Calculated properties

distorted cubic TaN(100) without adsorbates, N atom (bonded to 2 C and Ta; one of 3 alike) of intact adsorbed Ta(NMe2)5, coverage 0.65 per nm²
functional: r²SCAN ΔSCF on r²SCAN+rVV10 geometries
remark: its lab check passed, but had no case like this; the thin slab distorts; the surface is metastable, as it has a lower form; partly dissociated, with a bond stretched by over 18%; the slab is probably too thin, so it may be 0.4 eV off
N 1s XPS shift due to initial-state effects, measured from the substrate's own peak: -1.04 eV

Si<sub>3</sub>N<sub>4</sub>/Al<sub>0.25</sub>Ga<sub>0.75</sub>N system (polar Al<sub>0.25</sub>Ga<sub>0.75</sub>N orientations), N atom (bonded to 3 Si at 1.70 to 1.78 Å; 1.8 Å from the defect's centre; 3.7 Å into the amorphous Si3N4 from the interface at the N face (000-1) of Al0.25Ga0.75N) at a Si dangling bond (backed by three N) (charge 0; spin moment 1 μB; 5.1 Å into the amorphous Si3N4 from the interface at the N face (000-1) of Al0.25Ga0.75N) in a stack
functional: PBEsol ΔSCF on HSE06 geometries
remark: atoms' shifts narrowly missed their lab check; one small model of the interface
initial-state component of the N 1s CLS vs. the same atom in the defect-free cell: 0.06 eV
N 1s ΔBE, final-state part (with defect minus without, same atom): -0.12 eV

bare W(110) surface, N atom (in C8H24N4Ta; bonded to 2 C and Ta) of the adsorbed product of the step Ta(NMe2)5 → Ta(NMe2)4* + NMe2*, coverage 0.88 per nm²
functional: r²SCAN ΔSCF on r²SCAN+rVV10 geometries
remark: not checked against measurements; the product may have lower forms
initial-state part of the N 1s shift (relative to N bonded to 2 C and Ta in gaseous Ta(NMe2)5, a mean over 5 such atoms, after adding the adsorbate-free surface's work function): 2.24 eV

H/Si(110) (1 ML, one H on each top Si), N atom (in F2HN, which has no bond to the surface; bonded to H and 2 F; donating an H bond to F) of reacted NF3 (split into F2HN (with H from the slab, with no bond to the surface) and F (on Si)), coverage 0.80 per nm²
functional: r²SCAN ΔSCF on r²SCAN+rVV10 geometries
remark: not checked against measurements; other products may be lower
initial-state component of the N 1s binding energy shift with respect to N coordinated by 3 F atoms in gaseous NF<sub>3</sub>: -3.47 eV